Relaxed structures from a DFT study of Nb on Ge's site in Ge4SeS3 (P-1)

They can include metastable forms and reference structures, such as a clean host or a free molecule. Learned potentials proposed many of the starting structures, and made any amorphous part.

A periodic cell (Ge31NbS24Se8, charge -2, atomic moments summing to 0.7 μB), relaxed in r2SCAN+rVV10 with forces of up to 0.12 eV/Å left:
64
Lattice="2.3529 -11.3034 -0.0003 -11.5463 -0.0593 -0.0006 -3.515 2.8268 -10.6645" pbc="T T T"
Nb -1.38 -7.132 -10.13
Ge -5.679 1.053 -9.47
Ge -6.772 -7.492 -9.395
Ge -10.314 -4.632 -9.432
Ge -13.689 -1.907 -9.382
Ge -8.007 -1.796 -9.427
Ge -4.473 -4.666 -9.339
Ge -11.347 0.917 -9.324
S -3.582 -7.9 -9.191
S -12.68 -4.866 -9.172
S -9.103 -7.947 -9.079
S -10.365 -2.198 -9.069
S -4.552 -2.242 -9.065
S -13.727 0.5 -9.096
S -8.092 0.592 -9.095
S -6.868 -5.057 -9.045
Se -0.621 -7.75 -7.52
S -9.763 -5.052 -7.068
S -5.115 0.629 -7.098
S -3.901 -5.089 -7.013
S -10.871 0.573 -6.951
Se -6.292 -7.861 -6.885
Se -7.47 -2.186 -6.931
Se -1.707 -2.161 -6.873
Ge -9.759 -7.474 -6.816
Ge -3.742 -7.506 -6.792
Ge -1.51 -4.715 -6.756
Ge -2.758 1.122 -6.83
Ge -7.399 -4.725 -6.703
Ge -10.729 -1.833 -6.69
Ge -4.942 -1.754 -6.722
Ge -8.489 0.924 -6.715
Ge -8.842 -1.139 -4.016
Ge -9.964 -9.497 -3.886
Ge -4.201 -9.464 -3.887
Ge -7.731 -6.836 -3.885
Ge -1.963 -6.696 -3.944
Ge -5.328 -3.861 -3.942
Ge -11.173 -3.822 -3.879
Ge -3.031 -1.05 -3.927
Se -10.987 -6.384 -3.786
Se -6.329 -0.712 -3.771
S -1.796 -9.1 -3.693
Se -5.208 -6.393 -3.708
S -8.748 -3.536 -3.669
S -2.953 -3.466 -3.636
Se -12.102 -0.659 -3.524
S -7.643 -9.208 -3.443
S -8.143 -6.307 -1.563
S -2.311 -6.318 -1.58
S -5.813 -3.52 -1.593
S -9.118 -0.814 -1.612
S -3.529 -0.613 -1.596
S -4.63 -9.202 -1.547
S -0.035 -3.492 -1.544
S 0.991 -8.989 -1.45
Ge -1.424 -9.472 -1.306
Ge 0.977 -6.522 -1.267
Ge -8.217 -3.894 -1.308
Ge -2.358 -3.867 -1.275
Ge -5.884 -1.086 -1.27
Ge -4.69 -6.846 -1.22
Ge -7.34 -9.903 -1.054
Ge -11.422 -0.722 -1.001

A periodic cell (Ge31NbS24Se8, atomic moments summing to 2 μB), relaxed in r2SCAN+rVV10:
64
Lattice="2.3529 -11.3034 -0.0003 -11.5463 -0.0593 -0.0006 -3.515 2.8268 -10.6645" pbc="T T T"
Nb -1.275 -7.218 -10.113
Ge -6.771 -7.48 -9.389
Ge -10.307 -4.616 -9.402
Ge -13.732 -1.861 -9.386
Ge -8.001 -1.801 -9.407
Ge -5.697 1.042 -9.407
Ge -4.493 -4.631 -9.331
Ge -11.367 0.939 -9.303
S -3.531 -7.875 -9.175
S -12.687 -4.919 -9.184
S -9.111 -7.938 -9.076
S -6.878 -5.053 -9.054
S -10.37 -2.197 -9.075
S -4.582 -2.209 -9.063
S -13.77 0.543 -9.091
S -8.086 0.601 -9.077
Se -0.587 -7.746 -7.474
S -9.776 -5.058 -7.057
S -5.142 0.654 -7.059
S -3.931 -5.062 -7.003
Se -6.278 -7.841 -6.894
Se -7.491 -2.179 -6.916
Se -1.725 -2.14 -6.897
S -10.885 0.575 -6.944
Ge -9.727 -7.468 -6.791
Ge -3.736 -7.474 -6.776
Ge -1.548 -4.697 -6.77
Ge -2.779 1.13 -6.799
Ge -7.403 -4.721 -6.714
Ge -10.752 -1.834 -6.703
Ge -4.969 -1.742 -6.715
Ge -8.5 0.948 -6.705
Ge -8.798 -1.187 -4.056
Ge -5.315 -3.865 -3.961
Ge -9.934 -9.516 -3.893
Ge -4.223 -9.504 -3.899
Ge -7.729 -6.782 -3.903
Ge -1.996 -6.682 -3.888
Ge -11.112 -3.852 -3.918
Ge -3.083 -1.058 -3.946
Se -11.01 -6.385 -3.695
Se -5.207 -6.402 -3.718
S -8.714 -3.572 -3.655
Se -6.316 -0.734 -3.731
S -1.86 -9.083 -3.594
S -2.942 -3.463 -3.639
Se -12.117 -0.711 -3.608
S -7.591 -9.189 -3.503
S -9.151 -0.788 -1.654
S -8.105 -6.339 -1.55
S -5.783 -3.536 -1.591
S -3.492 -0.652 -1.581
S -4.739 -9.174 -1.505
S 1.067 -9.08 -1.496
S -2.364 -6.273 -1.532
S -0.046 -3.409 -1.514
Ge -8.176 -3.919 -1.279
Ge -2.464 -3.832 -1.263
Ge -7.063 -9.757 -1.216
Ge -1.35 -9.551 -1.224
Ge -10.492 -6.671 -1.182
Ge -4.764 -6.724 -1.203
Ge -11.48 -1.075 -1.191
Ge -5.852 -1.122 -1.225

A periodic cell (Ge31NbS24Se8, charge +2, atomic moments summing to 0.7 μB), relaxed in r2SCAN+rVV10 with forces of up to 0.14 eV/Å left:
64
Lattice="2.3529 -11.3034 -0.0003 -11.5463 -0.0593 -0.0006 -3.515 2.8268 -10.6645" pbc="T T T"
Nb -12.381 -7.597 -9.796
Ge -7.028 -7.28 -9.617
Ge -2.402 -1.63 -9.57
Ge -4.568 -4.572 -9.454
Ge -8.032 -1.765 -9.417
Ge -5.708 0.91 -9.35
Ge -11.605 1.096 -9.374
Ge -10.159 -4.591 -9.345
S -3.262 -7.979 -9.215
S -12.512 -5.15 -9.223
S -9.587 -7.797 -9.126
S -6.946 -4.939 -9.098
S -10.389 -2.192 -9.102
S -4.689 -2.174 -9.103
S -8.11 0.632 -9.091
S -14.029 0.873 -9.119
Se -6.425 -7.771 -7.129
Se -0.718 -7.673 -7.101
S -3.946 -5.032 -7.125
Se -1.807 -2.06 -7.088
S -9.758 -5.001 -6.965
S -5.217 0.629 -6.968
S -11.023 0.679 -7.039
Ge -3.858 -7.423 -6.864
Se -7.521 -2.16 -6.916
Ge -1.602 -4.62 -6.85
Ge -10.859 -1.727 -6.776
Ge -8.645 1.046 -6.759
Ge -9.751 -7.391 -6.693
Ge -7.37 -4.688 -6.676
Ge -5.007 -1.777 -6.683
Ge -2.887 1.107 -6.685
Ge -8.724 -1.231 -4.166
Ge -5.292 -3.888 -4.013
Ge -3.079 -1.095 -3.958
Ge -4.06 -9.541 -3.873
Ge -7.696 -6.761 -3.92
Ge -11.056 -3.951 -3.908
Ge -9.927 -9.528 -3.754
Ge -1.892 -6.787 -3.809
Se -5.171 -6.418 -3.782
S -8.673 -3.616 -3.682
S -2.917 -3.497 -3.694
Se -6.249 -0.764 -3.737
Se -12.096 -0.734 -3.66
S -7.56 -9.187 -3.558
Se -10.948 -6.445 -3.483
S -1.74 -9.151 -3.37
S -9.122 -0.793 -1.729
S -5.749 -3.569 -1.616
S -3.419 -0.776 -1.564
S -4.736 -9.179 -1.487
S -7.988 -6.359 -1.538
S -2.371 -6.266 -1.517
S -0.025 -3.372 -1.499
Ge -7.011 -9.768 -1.332
S 1.288 -9.261 -1.276
Ge -4.771 -6.672 -1.252
Ge -8.132 -3.927 -1.301
Ge -2.493 -3.82 -1.298
Ge -11.428 -1.093 -1.297
Ge -5.816 -1.178 -1.234
Ge -1.151 -9.747 -0.981
Ge -10.28 -6.824 -0.961

A periodic cell (Ge31NbS24Se8, charge +3), relaxed in r2SCAN+rVV10 with forces of up to 0.17 eV/Å left:
64
Lattice="2.3529 -11.3034 -0.0003 -11.5463 -0.0593 -0.0006 -3.515 2.8268 -10.6645" pbc="T T T"
Ge -12.73 -7.227 -9.766
Ge -8.079 -1.781 -9.451
Ge -5.786 1.045 -9.509
S -3.557 -7.742 -9.389
Ge -6.821 -7.27 -9.363
Ge -10.323 -4.57 -9.371
Ge -4.719 -4.645 -9.386
Ge -13.747 -1.874 -9.437
Ge -11.402 0.942 -9.38
S -9.09 -7.854 -9.204
S -4.63 -2.296 -9.162
S -12.746 -4.924 -9.106
S -10.441 -2.175 -9.079
S -13.815 0.567 -9.144
S -8.131 0.648 -9.121
S -7.029 -4.938 -8.982
Se -0.592 -7.781 -7.277
S -5.17 0.643 -7.164
S -4.037 -5.037 -7.145
Se -6.315 -7.804 -6.997
S -9.861 -5.006 -7.011
S -10.936 0.632 -7.003
Ge -3.828 -7.411 -6.897
Se -7.563 -2.106 -6.941
Se -1.789 -2.122 -6.915
Ge -9.673 -7.406 -6.807
Ge -5.052 -1.754 -6.765
Ge -2.806 1.037 -6.835
Ge -1.66 -4.653 -6.722
Ge -10.816 -1.771 -6.694
Ge -8.552 0.957 -6.734
Ge -7.517 -4.611 -6.551
Ge -1.809 -6.84 -3.968
Ge -11.105 -3.852 -3.997
Ge -5.293 -3.933 -3.957
Ge -8.88 -1.1 -3.992
Ge -3.897 -9.559 -3.869
Ge -7.645 -6.859 -3.902
Ge -3.073 -1.11 -3.925
Ge -9.918 -9.527 -3.771
Se -10.904 -6.394 -3.799
Se -6.346 -0.774 -3.751
Se -5.125 -6.471 -3.733
S -8.742 -3.501 -3.702
S -2.923 -3.503 -3.632
Se -12.168 -0.722 -3.596
S -7.527 -9.223 -3.424
S -1.535 -9.246 -3.447
S -8.09 -6.329 -1.579
S -2.197 -6.332 -1.596
S -5.828 -3.58 -1.602
S 0 -3.503 -1.578
S -9.24 -0.743 -1.552
S -3.661 -0.598 -1.475
S -4.043 -9.217 -1.448
S 0.869 -8.987 -1.401
Ge -4.531 -6.794 -1.258
Ge -10.464 -6.588 -1.27
Ge -8.211 -3.93 -1.332
Ge -2.354 -3.906 -1.278
Ge -6.071 -1.222 -1.262
Ge -6.903 -9.729 -1.069
Ge -11.574 -1.197 -1.098
Nb -1.462 -9.646 -0.97

A periodic cell (Ge31NbS24Se8, charge +1, atomic moments summing to 1.4 μB), relaxed in r2SCAN+rVV10 with forces of up to 0.15 eV/Å left:
64
Lattice="2.3529 -11.3034 -0.0003 -11.5463 -0.0593 -0.0006 -3.515 2.8268 -10.6645" pbc="T T T"
Ge -12.58 -7.4 -9.572
Ge -5.79 1.021 -9.559
Ge -6.874 -7.246 -9.49
Ge -8.067 -1.77 -9.458
Ge -10.296 -4.603 -9.378
Ge -13.719 -1.887 -9.437
Ge -11.422 0.998 -9.406
S -3.466 -7.786 -9.32
Ge -4.692 -4.669 -9.347
S -9.164 -7.833 -9.168
S -4.595 -2.316 -9.165
S -12.682 -5.019 -9.088
S -10.431 -2.194 -9.087
S -13.818 0.555 -9.131
S -8.141 0.655 -9.12
S -7.033 -4.903 -8.974
S -5.17 0.65 -7.176
Se -6.361 -7.773 -7.073
S -4.009 -5.046 -7.116
Se -0.583 -7.819 -7.04
S -9.835 -5.017 -7.004
S -10.94 0.635 -7.031
Ge -3.867 -7.428 -6.878
Se -1.756 -2.151 -6.916
Se -7.553 -2.074 -6.941
Ge -9.627 -7.436 -6.768
Ge -5.04 -1.726 -6.762
Ge -2.799 0.97 -6.795
Ge -1.608 -4.674 -6.725
Ge -10.79 -1.769 -6.706
Ge -8.562 1 -6.746
Ge -7.492 -4.584 -6.571
Ge -7.691 -6.738 -3.958
Ge -11.122 -3.887 -3.974
Ge -8.887 -1.082 -3.963
Ge -9.989 -9.506 -3.909
Ge -4.023 -9.528 -3.929
Ge -1.839 -6.952 -3.877
Ge -5.253 -3.845 -3.94
Se -10.915 -6.421 -3.757
Se -5.157 -6.37 -3.795
Ge -3.086 -1.133 -3.796
S -7.595 -9.141 -3.681
S -8.739 -3.493 -3.688
Se -12.153 -0.736 -3.691
Se -6.371 -0.728 -3.731
S -2.888 -3.565 -3.547
S -1.703 -9.285 -3.28
S -4.701 -9.148 -1.626
S -8.04 -6.299 -1.597
S -5.814 -3.51 -1.595
S 0.024 -3.517 -1.579
S -9.262 -0.671 -1.592
S 1.193 -9.06 -1.514
S -2.252 -6.54 -1.504
S -3.513 -0.68 -1.41
Ge -7.067 -9.551 -1.326
Ge -4.704 -6.757 -1.31
Ge -10.406 -6.728 -1.262
Ge -8.189 -3.89 -1.331
Ge -2.314 -4.015 -1.197
Ge -11.606 -1.154 -1.222
Ge -5.889 -1.109 -1.23
Nb -1.152 -9.524 -0.778

A periodic cell (Ge31NbS24Se8, charge -1), relaxed in r2SCAN+rVV10 with forces of up to 0.13 eV/Å left:
64
Lattice="2.3529 -11.3034 -0.0003 -11.5463 -0.0593 -0.0006 -3.515 2.8268 -10.6645" pbc="T T T"
Ge -4.727 -4.973 -9.688
Ge -6.686 -7.141 -9.609
Ge -2.291 -1.797 -9.464
Ge -12.525 -7.488 -9.447
Ge -10.279 -4.661 -9.36
Ge -8.025 -1.799 -9.448
Ge -5.624 0.837 -9.423
Ge -11.455 1.073 -9.435
S -3.395 -7.981 -9.231
S -9.215 -7.833 -9.163
S -4.616 -2.245 -9.191
S -12.66 -5.065 -9.076
S -7.07 -4.883 -9.07
S -10.404 -2.23 -9.109
S -13.841 0.605 -9.132
S -8.056 0.615 -9.13
S -4.045 -5.104 -7.292
Se -6.337 -7.77 -7.154
S -10.919 0.621 -7.069
S -5.126 0.578 -7.059
S -9.821 -5.054 -6.989
Se -7.517 -2.13 -6.955
Se -1.761 -2.144 -6.959
Se -0.605 -7.817 -6.935
Ge -9.616 -7.473 -6.794
Ge -3.855 -7.417 -6.805
Ge -1.715 -4.687 -6.753
Ge -4.954 -1.86 -6.849
Ge -10.782 -1.786 -6.759
Ge -8.549 1.018 -6.792
Ge -2.755 0.951 -6.771
Ge -7.444 -4.651 -6.672
Ge -7.76 -6.714 -3.96
Ge -11.158 -3.893 -3.974
Ge -5.378 -3.81 -4.014
Ge -8.857 -1.072 -3.973
Ge -9.958 -9.506 -3.883
Ge -3.152 -1.01 -3.941
Ge -3.928 -9.476 -3.824
Ge -1.937 -6.865 -3.801
Se -5.235 -6.35 -3.832
S -7.577 -9.119 -3.694
Se -10.993 -6.404 -3.66
S -8.77 -3.487 -3.689
S -3.002 -3.428 -3.728
Se -12.154 -0.721 -3.75
Se -6.335 -0.711 -3.712
S -1.695 -9.159 -3.026
S -4.696 -9.1 -1.577
S -8.071 -6.28 -1.595
S -2.449 -6.17 -1.575
S -5.822 -3.534 -1.637
S -0.084 -3.457 -1.62
S -9.265 -0.655 -1.618
S 1.274 -9.065 -1.461
S -3.455 -0.796 -1.524
Ge -7.04 -9.528 -1.323
Ge -4.8 -6.636 -1.317
Ge -8.203 -3.884 -1.33
Ge -2.519 -3.764 -1.348
Ge -11.637 -1.111 -1.278
Ge -5.802 -1.116 -1.224
Ge -10.459 -6.762 -1.142
Nb -0.881 -9.759 -0.6

A periodic cell (Ge31NbS24Se8, charge -1, atomic moments summing to 1.3 μB), relaxed in r2SCAN+rVV10 with forces of up to 0.16 eV/Å left:
64
Lattice="2.3529 -11.3034 -0.0003 -11.5463 -0.0593 -0.0006 -3.515 2.8268 -10.6645" pbc="T T T"
Ge -6.647 -7.158 -9.6
Ge -4.714 -4.831 -9.553
Ge -2.284 -1.792 -9.472
Ge -12.47 -7.507 -9.449
Ge -10.257 -4.656 -9.353
Ge -8.013 -1.8 -9.439
Ge -5.628 0.884 -9.415
Ge -11.446 1.079 -9.437
S -3.332 -7.933 -9.196
S -4.643 -2.208 -9.163
S -9.194 -7.835 -9.141
S -12.648 -5.086 -9.09
S -7.077 -4.871 -9.063
S -10.396 -2.225 -9.11
S -13.843 0.594 -9.127
S -8.05 0.628 -9.126
S -4.034 -5.092 -7.256
Se -6.301 -7.76 -7.15
S -10.916 0.622 -7.075
S -9.819 -5.053 -6.984
Se -1.764 -2.152 -6.968
S -5.134 0.601 -7.045
Se -0.554 -7.818 -6.931
Se -7.538 -2.102 -6.93
Ge -9.573 -7.483 -6.776
Ge -3.82 -7.444 -6.805
Ge -1.675 -4.69 -6.77
Ge -10.784 -1.786 -6.761
Ge -4.986 -1.827 -6.807
Ge -8.546 1.018 -6.789
Ge -2.749 0.953 -6.769
Ge -7.456 -4.631 -6.666
Ge -7.772 -6.717 -3.954
Ge -11.137 -3.91 -3.961
Ge -5.372 -3.812 -3.988
Ge -9.997 -9.493 -3.888
Ge -8.854 -1.066 -3.945
Ge -3.132 -1.04 -3.9
Ge -3.976 -9.465 -3.834
Ge -1.93 -6.902 -3.809
Se -5.241 -6.348 -3.841
Se -12.15 -0.734 -3.754
S -7.608 -9.114 -3.697
Se -10.986 -6.43 -3.663
S -8.754 -3.489 -3.67
S -2.986 -3.463 -3.699
Se -6.339 -0.697 -3.681
S -1.727 -9.172 -3.027
S -4.742 -9.079 -1.594
S -8.058 -6.314 -1.584
S -2.423 -6.228 -1.559
S -5.821 -3.547 -1.62
S -0.072 -3.472 -1.611
S -9.274 -0.657 -1.595
S 1.271 -9.121 -1.484
S -3.456 -0.803 -1.489
Ge -7.089 -9.523 -1.316
Ge -4.811 -6.645 -1.332
Ge -8.201 -3.91 -1.309
Ge -2.494 -3.822 -1.331
Ge -11.645 -1.115 -1.28
Ge -10.448 -6.819 -1.153
Ge -5.809 -1.116 -1.18
Nb -0.991 -9.76 -0.576

A periodic cell (Ge31NbS24Se8, charge -3), relaxed in r2SCAN+rVV10 with forces of up to 0.16 eV/Å left:
64
Lattice="2.3529 -11.3034 -0.0003 -11.5463 -0.0593 -0.0006 -3.515 2.8268 -10.6645" pbc="T T T"
Ge -6.48 -7.093 -9.759
Ge -4.714 -5.032 -9.673
Ge -12.434 -7.545 -9.444
Ge -7.965 -1.797 -9.424
Ge -2.29 -1.802 -9.449
Ge -5.586 0.849 -9.403
Ge -11.438 1.103 -9.418
S -3.283 -7.943 -9.327
Ge -10.222 -4.685 -9.342
S -9.172 -7.861 -9.131
S -12.61 -5.109 -9.087
S -10.361 -2.238 -9.104
S -4.598 -2.163 -9.149
S -13.835 0.596 -9.11
S -8.017 0.61 -9.112
S -7.054 -4.865 -9.05
S -4.016 -5.13 -7.304
Se -6.268 -7.771 -7.189
S -10.891 0.607 -7.07
S -9.787 -5.073 -6.974
Se -1.726 -2.17 -6.955
S -5.13 0.609 -7.027
Se -0.548 -7.83 -6.914
Ge -3.8 -7.482 -6.903
Se -7.502 -2.117 -6.925
Ge -9.554 -7.518 -6.802
Ge -1.69 -4.721 -6.783
Ge -10.745 -1.802 -6.762
Ge -4.93 -1.839 -6.825
Ge -2.751 0.944 -6.753
Ge -8.517 1.045 -6.778
Ge -7.399 -4.662 -6.68
Ge -7.806 -6.692 -3.969
Ge -11.173 -3.891 -3.968
Ge -5.414 -3.794 -3.997
Ge -8.878 -1.052 -3.959
Ge -10.057 -9.441 -3.915
Ge -3.192 -1.03 -3.931
Ge -3.983 -9.439 -3.834
Ge -1.971 -6.899 -3.788
Se -5.267 -6.324 -3.847
Se -12.207 -0.69 -3.766
S -7.666 -9.093 -3.741
Se -11.017 -6.405 -3.651
S -8.787 -3.475 -3.668
S -3.026 -3.441 -3.72
Se -6.378 -0.676 -3.658
S -1.73 -9.164 -3.008
S -4.832 -9.045 -1.64
S -8.095 -6.29 -1.588
S -2.483 -6.185 -1.565
S -5.85 -3.533 -1.626
S -0.11 -3.449 -1.623
S -9.321 -0.617 -1.621
S 1.299 -9.118 -1.499
S -3.465 -0.855 -1.501
Ge -7.173 -9.476 -1.337
Ge -4.868 -6.616 -1.337
Ge -8.213 -3.892 -1.302
Ge -2.542 -3.778 -1.32
Ge -11.687 -1.083 -1.304
Ge 1.049 -6.78 -1.134
Ge -5.797 -1.05 -1.145
Nb -0.968 -9.811 -0.623

A periodic cell (Ge31NbS24Se8, charge -2, atomic moments summing to 0.7 μB), relaxed in r2SCAN+rVV10 with forces of up to 0.12 eV/Å left:
64
Lattice="2.3529 -11.3034 -0.0003 -11.5463 -0.0593 -0.0006 -3.515 2.8268 -10.6645" pbc="T T T"
Ge -6.547 -7.071 -9.688
Ge -4.723 -5.012 -9.658
Ge -2.303 -1.789 -9.457
Ge -12.451 -7.534 -9.438
Ge -7.999 -1.793 -9.443
Ge -5.593 0.846 -9.404
Ge -11.462 1.105 -9.421
S -3.308 -7.98 -9.262
Ge -10.248 -4.669 -9.346
S -4.617 -2.187 -9.166
S -9.226 -7.84 -9.136
S -12.628 -5.093 -9.087
S -7.057 -4.859 -9.058
S -10.381 -2.23 -9.109
S -13.848 0.605 -9.112
S -8.034 0.617 -9.121
S -4.022 -5.121 -7.285
Se -6.291 -7.764 -7.183
S -10.908 0.618 -7.068
S -9.802 -5.06 -6.979
Se -1.74 -2.157 -6.961
S -5.128 0.598 -7.027
Se -0.58 -7.821 -6.908
Se -7.506 -2.126 -6.945
Ge -9.585 -7.496 -6.798
Ge -3.817 -7.458 -6.849
Ge -1.691 -4.705 -6.776
Ge -10.763 -1.788 -6.764
Ge -4.943 -1.84 -6.835
Ge -8.537 1.041 -6.789
Ge -2.753 0.952 -6.75
Ge -7.426 -4.655 -6.663
Ge -7.779 -6.706 -3.965
Ge -11.169 -3.882 -3.975
Ge -5.395 -3.811 -4.012
Ge -8.874 -1.065 -3.97
Ge -10.032 -9.456 -3.88
Ge -3.182 -1.028 -3.937
Ge -3.956 -9.464 -3.837
Ge -1.945 -6.885 -3.802
Se -5.248 -6.343 -3.838
Se -12.196 -0.695 -3.756
S -7.627 -9.107 -3.718
Se -11.001 -6.392 -3.666
S -8.781 -3.483 -3.681
S -3.013 -3.445 -3.728
Se -6.367 -0.703 -3.69
S -1.71 -9.171 -3.043
S -4.755 -9.085 -1.613
S -8.082 -6.283 -1.591
S -2.456 -6.192 -1.573
S -5.84 -3.54 -1.636
S -0.098 -3.452 -1.626
S -9.301 -0.632 -1.625
S 1.295 -9.092 -1.473
S -3.47 -0.844 -1.519
Ge -7.102 -9.496 -1.342
Ge -4.823 -6.641 -1.327
Ge -8.212 -3.887 -1.317
Ge -2.53 -3.785 -1.344
Ge -11.672 -1.095 -1.296
Ge 1.077 -6.74 -1.155
Ge -5.816 -1.1 -1.193
Nb -0.943 -9.808 -0.596

A periodic cell (Ge31NbS24Se8, atomic moments summing to 2 μB), relaxed in r2SCAN+rVV10 with forces of up to 0.13 eV/Å left:
64
Lattice="2.3529 -11.3034 -0.0003 -11.5463 -0.0593 -0.0006 -3.515 2.8268 -10.6645" pbc="T T T"
Ge -12.527 -7.457 -9.518
Ge -6.811 -7.243 -9.508
Ge -4.686 -4.663 -9.455
Ge -13.742 -1.881 -9.468
Ge -8.039 -1.775 -9.462
Ge -5.675 0.935 -9.462
Ge -10.289 -4.626 -9.375
Ge -11.387 0.994 -9.422
S -9.123 -7.859 -9.168
S -3.378 -7.894 -9.199
S -4.599 -2.27 -9.17
S -12.667 -5.055 -9.085
S -10.41 -2.205 -9.097
S -13.794 0.563 -9.144
S -8.075 0.641 -9.107
S -7.027 -4.91 -9.012
S -4.011 -5.059 -7.177
Se -6.306 -7.772 -7.082
S -5.108 0.594 -7.098
Se -0.514 -7.83 -7.002
S -9.812 -5.044 -7.005
Se -1.753 -2.153 -6.953
S -10.91 0.624 -7.046
Se -7.533 -2.098 -6.949
Ge -9.561 -7.457 -6.765
Ge -3.822 -7.425 -6.791
Ge -4.997 -1.809 -6.774
Ge -2.724 0.948 -6.792
Ge -1.64 -4.685 -6.737
Ge -10.781 -1.783 -6.728
Ge -8.535 1 -6.747
Ge -7.463 -4.612 -6.617
Ge -7.774 -6.725 -3.958
Ge -11.139 -3.91 -3.965
Ge -5.358 -3.822 -3.989
Ge -8.863 -1.065 -3.956
Ge -10.017 -9.51 -3.881
Ge -3.987 -9.471 -3.855
Ge -3.129 -1.047 -3.894
Ge -1.933 -6.907 -3.826
Se -5.241 -6.354 -3.821
S -7.624 -9.12 -3.693
Se -10.983 -6.441 -3.702
S -8.755 -3.487 -3.685
S -2.976 -3.473 -3.692
Se -12.153 -0.744 -3.747
Se -6.343 -0.704 -3.709
S -1.74 -9.178 -3.061
S -4.741 -9.099 -1.601
S -8.083 -6.308 -1.589
S -2.406 -6.25 -1.56
S -5.828 -3.539 -1.617
S -0.055 -3.485 -1.612
S -9.272 -0.661 -1.603
S 1.242 -9.114 -1.479
S -3.468 -0.803 -1.484
Ge -7.09 -9.531 -1.332
Ge -4.795 -6.671 -1.324
Ge -8.214 -3.897 -1.333
Ge -2.475 -3.841 -1.337
Ge -11.636 -1.13 -1.276
Ge -10.454 -6.783 -1.217
Ge -5.837 -1.124 -1.231
Nb -1.043 -9.738 -0.594

A periodic cell (Ge31NbS24Se8, charge +2, atomic moments summing to 0.7 μB), relaxed in r2SCAN+rVV10 with forces of up to 0.15 eV/Å left:
64
Lattice="2.3529 -11.3034 -0.0003 -11.5463 -0.0593 -0.0006 -3.515 2.8268 -10.6645" pbc="T T T"
Ge -12.706 -7.251 -9.762
Ge -5.819 1.055 -9.586
Ge -8.087 -1.774 -9.454
S -3.554 -7.733 -9.386
Ge -6.83 -7.26 -9.375
Ge -4.735 -4.652 -9.359
Ge -10.335 -4.569 -9.374
Ge -13.731 -1.889 -9.435
Ge -11.387 0.945 -9.381
S -9.101 -7.853 -9.197
S -4.625 -2.306 -9.174
S -13.805 0.56 -9.154
S -12.748 -4.93 -9.1
S -10.454 -2.17 -9.078
S -8.152 0.655 -9.117
S -7.049 -4.93 -8.944
Se -0.608 -7.785 -7.231
S -5.173 0.662 -7.223
S -4.035 -5.037 -7.128
Se -6.329 -7.793 -7.002
S -9.887 -4.995 -7.005
S -10.939 0.639 -6.995
Ge -3.834 -7.417 -6.908
Se -7.57 -2.086 -6.94
Se -1.789 -2.12 -6.904
Ge -9.695 -7.404 -6.796
Ge -5.052 -1.719 -6.784
Ge -2.809 1.027 -6.847
Ge -1.643 -4.647 -6.722
Ge -10.817 -1.765 -6.692
Ge -8.553 0.963 -6.731
Ge -7.546 -4.589 -6.522
Ge -3.931 -9.557 -3.951
Ge -1.815 -6.884 -3.962
Ge -11.126 -3.862 -3.996
Ge -8.885 -1.089 -3.985
Ge -7.644 -6.849 -3.884
Ge -5.275 -3.918 -3.933
Ge -9.885 -9.529 -3.797
Se -10.909 -6.398 -3.794
Ge -3.089 -1.103 -3.837
Se -6.357 -0.77 -3.776
Se -5.129 -6.45 -3.728
S -8.748 -3.503 -3.705
S -2.908 -3.528 -3.565
Se -12.156 -0.738 -3.627
S -1.576 -9.257 -3.433
S -7.487 -9.211 -3.448
S -2.182 -6.472 -1.562
S -8.082 -6.317 -1.566
S -5.829 -3.555 -1.6
S 0.016 -3.513 -1.583
S -9.215 -0.762 -1.559
S -4.211 -9.232 -1.531
S 0.982 -9.01 -1.441
S -3.64 -0.611 -1.449
Ge -4.565 -6.821 -1.257
Ge -10.463 -6.639 -1.271
Ge -8.21 -3.912 -1.338
Ge -5.986 -1.165 -1.27
Ge -2.321 -3.973 -1.231
Ge -11.577 -1.178 -1.156
Ge -6.83 -9.723 -1.098
Nb -1.437 -9.504 -0.897

A periodic cell (Ge31NbS24Se8, charge +3), relaxed in r2SCAN+rVV10 with forces of up to 0.11 eV/Å left:
64
Lattice="2.3529 -11.3034 -0.0003 -11.5463 -0.0593 -0.0006 -3.515 2.8268 -10.6645" pbc="T T T"
Ge -12.744 -7.179 -9.799
Ge -5.777 1.061 -9.492
S -3.559 -7.73 -9.381
Ge -4.719 -4.59 -9.375
Ge -10.356 -4.546 -9.362
Ge -8.097 -1.763 -9.44
Ge -2.253 -1.786 -9.417
Ge -11.385 0.951 -9.363
Ge -6.807 -7.259 -9.338
S -9.078 -7.849 -9.192
S -13.82 0.592 -9.154
S -12.776 -4.89 -9.088
S -4.671 -2.221 -9.144
S -10.467 -2.149 -9.057
S -8.131 0.667 -9.113
S -7.036 -4.928 -8.957
Se -0.611 -7.753 -7.303
S -5.179 0.702 -7.151
S -4.061 -4.993 -7.11
Se -6.319 -7.781 -6.969
S -9.886 -4.988 -7.007
S -10.931 0.655 -6.985
Ge -3.832 -7.371 -6.881
Se -7.58 -2.084 -6.931
Se -1.805 -2.084 -6.865
Ge -9.707 -7.389 -6.807
Ge -5.07 -1.703 -6.768
Ge -2.805 1.083 -6.849
Ge -1.685 -4.633 -6.694
Ge -10.812 -1.745 -6.673
Ge -8.544 0.97 -6.728
Ge -7.543 -4.599 -6.541
Ge -2.99 -1.189 -4.168
Ge -5.326 -3.937 -3.972
Ge -11.117 -3.83 -3.993
Ge -8.878 -1.071 -3.995
Ge -3.901 -9.542 -3.855
Ge -7.691 -6.852 -3.857
Ge -1.853 -6.806 -3.949
Ge -9.929 -9.517 -3.763
Se -10.937 -6.376 -3.789
Se -6.341 -0.763 -3.75
Se -5.17 -6.471 -3.701
S -8.747 -3.482 -3.702
S -2.923 -3.544 -3.699
Se -12.151 -0.718 -3.601
S -1.538 -9.21 -3.451
S -7.556 -9.205 -3.369
S -2.244 -6.254 -1.595
S -5.839 -3.576 -1.613
S -0.014 -3.495 -1.58
S -8.14 -6.304 -1.548
S -9.237 -0.743 -1.549
S -3.663 -0.609 -1.528
S -4.004 -9.196 -1.438
S 0.885 -8.984 -1.393
Ge -10.518 -6.561 -1.263
Ge -8.232 -3.903 -1.333
Ge -2.401 -3.846 -1.329
Ge -6.081 -1.215 -1.265
Ge -4.562 -6.771 -1.227
Ge -11.574 -1.191 -1.098
Ge -6.91 -9.736 -1.019
Nb -1.457 -9.691 -0.977
